First-principles data

Calculations on zinc telluride (ZnTe) (F4̄3m) with r2SCAN+rVV10 yield a net magnetization of 0.00 μ_B/atom.